Computed values

Calculations on SrIrPtGa2 (P4/nmm) with r2SCAN yield an imaginary part of the dielectric constant due to interband transitions at 0.5 eV of 49, an imaginary part of the dielectric constant due to interband transitions at 0.75 eV of 38, an imaginary part of the dielectric constant due to interband transitions at 1 eV of 23, an imaginary part of the dielectric constant due to interband transitions at 1.25 eV of 20, an imaginary part of the dielectric constant due to interband transitions at 1.5 eV of 27 and an imaginary part of the dielectric constant due to interband transitions at 2 eV of 23.
Calculations on La2Ru2Zn3 (C2/m) with r2SCAN yield an imaginary part of the dielectric constant due to interband transitions at 3 eV of 15 and an imaginary part of the dielectric constant due to interband transitions at 5 eV of 7.4.
With r2SCAN, we obtain for Al₂Cu₄TiSc (I4₁/amd) an imaginary part of the dielectric constant due to interband transitions at 3 eV of 9.7 and an imaginary part of the dielectric constant due to interband transitions at 5 eV of 13.
With r2SCAN, we obtain for TbMgSn (I4/mmm) an imaginary part of the dielectric constant due to interband transitions at 0.5 eV of 30, an imaginary part of the dielectric constant due to interband transitions at 0.75 eV of 26, an imaginary part of the dielectric constant due to interband transitions at 1 eV of 23, an imaginary part of the dielectric constant due to interband transitions at 1.25 eV of 19, an imaginary part of the dielectric constant due to interband transitions at 1.5 eV of 17 and an imaginary part of the dielectric constant due to interband transitions at 2 eV of 16.
With r2SCAN, we obtain for InAu₂Mg₂ (P4/mbm) an imaginary part of the dielectric constant due to interband transitions at 0.5 eV of 122, an imaginary part of the dielectric constant due to interband transitions at 0.75 eV of 87, an imaginary part of the dielectric constant due to interband transitions at 1 eV of 78, an imaginary part of the dielectric constant due to interband transitions at 1.25 eV of 33, an imaginary part of the dielectric constant due to interband transitions at 1.5 eV of 20 and an imaginary part of the dielectric constant due to interband transitions at 2 eV of 12.
Calculations on Ga₃PdTa₂ (P6₃/mmc) with r2SCAN yield an imaginary part of the dielectric constant due to interband transitions at 0.5 eV of 48, an imaginary part of the dielectric constant due to interband transitions at 0.75 eV of 46, an imaginary part of the dielectric constant due to interband transitions at 1 eV of 36, an imaginary part of the dielectric constant due to interband transitions at 1.25 eV of 36, an imaginary part of the dielectric constant due to interband transitions at 1.5 eV of 26 and an imaginary part of the dielectric constant due to interband transitions at 2 eV of 19.
With r2SCAN, we obtain for AlLi₂K₃F₉ (P3̄m1) an imaginary part of the dielectric constant due to interband transitions at 3 eV of 0.00 and an imaginary part of the dielectric constant due to interband transitions at 5 eV of 0.00.
Calculations on La2YMgO (P4/mmm) with r2SCAN+rVV10 yield an imaginary part of the dielectric constant due to interband transitions at 0.5 eV of 34, an imaginary part of the dielectric constant due to interband transitions at 0.75 eV of 26, an imaginary part of the dielectric constant due to interband transitions at 1 eV of 21, an imaginary part of the dielectric constant due to interband transitions at 1.25 eV of 23, an imaginary part of the dielectric constant due to interband transitions at 1.5 eV of 21 and an imaginary part of the dielectric constant due to interband transitions at 2 eV of 21.
Calculations on Pt₃Ta₅ (Cmmm) with r2SCAN yield an imaginary part of the dielectric constant due to interband transitions at 0.5 eV of 97, an imaginary part of the dielectric constant due to interband transitions at 0.75 eV of 88, an imaginary part of the dielectric constant due to interband transitions at 1 eV of 65, an imaginary part of the dielectric constant due to interband transitions at 1.25 eV of 45, an imaginary part of the dielectric constant due to interband transitions at 1.5 eV of 35 and an imaginary part of the dielectric constant due to interband transitions at 2 eV of 23.
Calculations on LaSe₂ (lanthanum diselenide) (I4/mmm) with r2SCAN+rVV10 yield an imaginary part of the dielectric constant due to interband transitions at 0.5 eV of 0.89, an imaginary part of the dielectric constant due to interband transitions at 0.75 eV of 1.2, an imaginary part of the dielectric constant due to interband transitions at 1 eV of 7.1, an imaginary part of the dielectric constant due to interband transitions at 1.25 eV of 2.7, an imaginary part of the dielectric constant due to interband transitions at 1.5 eV of 1.8 and an imaginary part of the dielectric constant due to interband transitions at 2 eV of 1.8.
With r2SCAN, we obtain for Rh₂BaB₂ (Fddd) an imaginary part of the dielectric constant due to interband transitions at 3 eV of 11 and an imaginary part of the dielectric constant due to interband transitions at 5 eV of 6.4.
Calculations on MgBi₂Ba₃O₉ (P3̄m1) with r2SCAN yield an imaginary part of the dielectric constant due to interband transitions at 0.5 eV of 0.82, an imaginary part of the dielectric constant due to interband transitions at 0.75 eV of 1.3, an imaginary part of the dielectric constant due to interband transitions at 1 eV of 1.6, an imaginary part of the dielectric constant due to interband transitions at 1.25 eV of 1.6, an imaginary part of the dielectric constant due to interband transitions at 1.5 eV of 1.7 and an imaginary part of the dielectric constant due to interband transitions at 2 eV of 1.8.
With r2SCAN, we obtain for InLaCa (P6₃/mmc) an imaginary part of the dielectric constant due to interband transitions at 3 eV of 8.3 and an imaginary part of the dielectric constant due to interband transitions at 5 eV of 4.6.
Calculations on Ca2NiSi3 (Fmmm) with r2SCAN yield an imaginary part of the dielectric constant due to interband transitions at 0.5 eV of 45, an imaginary part of the dielectric constant due to interband transitions at 0.75 eV of 27, an imaginary part of the dielectric constant due to interband transitions at 1 eV of 12, an imaginary part of the dielectric constant due to interband transitions at 1.25 eV of 8.9, an imaginary part of the dielectric constant due to interband transitions at 1.5 eV of 11 and an imaginary part of the dielectric constant due to interband transitions at 2 eV of 12.
Calculations on AlGaAu (P4₂/mmc) with r2SCAN yield an imaginary part of the dielectric constant due to interband transitions at 0.5 eV of 35, an imaginary part of the dielectric constant due to interband transitions at 0.75 eV of 14, an imaginary part of the dielectric constant due to interband transitions at 1 eV of 8.1, an imaginary part of the dielectric constant due to interband transitions at 1.25 eV of 6.5, an imaginary part of the dielectric constant due to interband transitions at 1.5 eV of 6.0 and an imaginary part of the dielectric constant due to interband transitions at 2 eV of 7.1.
With r2SCAN, we obtain for AlLaSi (P6̄m2) an imaginary part of the dielectric constant due to interband transitions at 3 eV of 13 and an imaginary part of the dielectric constant due to interband transitions at 5 eV of 7.0.
Calculations on SnPdSe (P2₁3) with r2SCAN yield an imaginary part of the dielectric constant due to interband transitions at 0.5 eV of 14, an imaginary part of the dielectric constant due to interband transitions at 0.75 eV of 14, an imaginary part of the dielectric constant due to interband transitions at 1 eV of 31, an imaginary part of the dielectric constant due to interband transitions at 1.25 eV of 36, an imaginary part of the dielectric constant due to interband transitions at 1.5 eV of 24 and an imaginary part of the dielectric constant due to interband transitions at 2 eV of 24.
With r2SCAN, we obtain for Rh₁₂Ca₂Si₇ (P6̄) an imaginary part of the dielectric constant due to interband transitions at 0.5 eV of 81, an imaginary part of the dielectric constant due to interband transitions at 0.75 eV of 49, an imaginary part of the dielectric constant due to interband transitions at 1 eV of 41, an imaginary part of the dielectric constant due to interband transitions at 1.25 eV of 38, an imaginary part of the dielectric constant due to interband transitions at 1.5 eV of 30 and an imaginary part of the dielectric constant due to interband transitions at 2 eV of 22.
Calculations on Pd₄SrSi₁₂ (Im3̄) with r2SCAN yield an imaginary part of the dielectric constant due to interband transitions at 0.5 eV of 131, an imaginary part of the dielectric constant due to interband transitions at 0.75 eV of 68, an imaginary part of the dielectric constant due to interband transitions at 1 eV of 44, an imaginary part of the dielectric constant due to interband transitions at 1.25 eV of 32, an imaginary part of the dielectric constant due to interband transitions at 1.5 eV of 21 and an imaginary part of the dielectric constant due to interband transitions at 2 eV of 21.
Calculations on Y2Ag3SnSe6 (C2/m) with r2SCAN yield an imaginary part of the dielectric constant due to interband transitions at 3 eV of 7.9 and an imaginary part of the dielectric constant due to interband transitions at 5 eV of 12.
With r2SCAN+rVV10, we obtain for Y8GeAs3Te4 (R-3m) an imaginary part of the dielectric constant due to interband transitions at 3 eV of 8.1 and an imaginary part of the dielectric constant due to interband transitions at 5 eV of 10.
Calculations on CuThAsO (P4/nmm) with r2SCAN yield an imaginary part of the dielectric constant due to interband transitions at 0.5 eV of 5.4, an imaginary part of the dielectric constant due to interband transitions at 0.75 eV of 4.2, an imaginary part of the dielectric constant due to interband transitions at 1 eV of 3.3, an imaginary part of the dielectric constant due to interband transitions at 1.25 eV of 2.8, an imaginary part of the dielectric constant due to interband transitions at 1.5 eV of 2.5 and an imaginary part of the dielectric constant due to interband transitions at 2 eV of 11.
With r2SCAN, we obtain for Al₃PtSc₃Ge₂ (P6̄2m) an imaginary part of the dielectric constant due to interband transitions at 0.5 eV of 22, an imaginary part of the dielectric constant due to interband transitions at 0.75 eV of 13, an imaginary part of the dielectric constant due to interband transitions at 1 eV of 16, an imaginary part of the dielectric constant due to interband transitions at 1.25 eV of 22, an imaginary part of the dielectric constant due to interband transitions at 1.5 eV of 19 and an imaginary part of the dielectric constant due to interband transitions at 2 eV of 21.
Calculations on NiSbO₄ (I4₁md) with r2SCAN+U yield an imaginary part of the dielectric constant due to interband transitions at 3 eV of 2.5 and an imaginary part of the dielectric constant due to interband transitions at 5 eV of 2.4.
Calculations on Sn₃Sb₂As (I4/mmm) with r2SCAN+rVV10 yield an imaginary part of the dielectric constant due to interband transitions at 0.5 eV of 93, an imaginary part of the dielectric constant due to interband transitions at 0.75 eV of 28, an imaginary part of the dielectric constant due to interband transitions at 1 eV of 41, an imaginary part of the dielectric constant due to interband transitions at 1.25 eV of 70, an imaginary part of the dielectric constant due to interband transitions at 1.5 eV of 54 and an imaginary part of the dielectric constant due to interband transitions at 2 eV of 28.
With r2SCAN, we obtain for AgRu₂Sc₈ (Imm2) an imaginary part of the dielectric constant due to interband transitions at 3 eV of 15 and an imaginary part of the dielectric constant due to interband transitions at 5 eV of 6.2.
Calculations on Y2MgNi2 (Immm) with r2SCAN yield an imaginary part of the dielectric constant due to interband transitions at 0.5 eV of 53, an imaginary part of the dielectric constant due to interband transitions at 0.75 eV of 44, an imaginary part of the dielectric constant due to interband transitions at 1 eV of 29, an imaginary part of the dielectric constant due to interband transitions at 1.25 eV of 24, an imaginary part of the dielectric constant due to interband transitions at 1.5 eV of 23 and an imaginary part of the dielectric constant due to interband transitions at 2 eV of 17.
With r2SCAN, we obtain for Pd2AgAl3 (P4/mmm) an imaginary part of the dielectric constant due to interband transitions at 0.5 eV of 33, an imaginary part of the dielectric constant due to interband transitions at 0.75 eV of 7.9, an imaginary part of the dielectric constant due to interband transitions at 1 eV of 3.9, an imaginary part of the dielectric constant due to interband transitions at 1.25 eV of 3.1, an imaginary part of the dielectric constant due to interband transitions at 1.5 eV of 2.9 and an imaginary part of the dielectric constant due to interband transitions at 2 eV of 12.
Calculations on Ir₂WNb (Pmmm) with r2SCAN yield an imaginary part of the dielectric constant due to interband transitions at 3 eV of 24 and an imaginary part of the dielectric constant due to interband transitions at 5 eV of 15.
With r2SCAN, we obtain for Mg2Pd3Cu (P4/mmm) an imaginary part of the dielectric constant due to interband transitions at 3 eV of 7.9 and an imaginary part of the dielectric constant due to interband transitions at 5 eV of 4.8.
With r2SCAN, we obtain for SrCa2Ir (Cmcm) an imaginary part of the dielectric constant due to interband transitions at 3 eV of 7.9 and an imaginary part of the dielectric constant due to interband transitions at 5 eV of 2.9.
Calculations on SnGa₂AuSr (Imm2) with r2SCAN yield an imaginary part of the dielectric constant due to interband transitions at 3 eV of 16 and an imaginary part of the dielectric constant due to interband transitions at 5 eV of 5.0.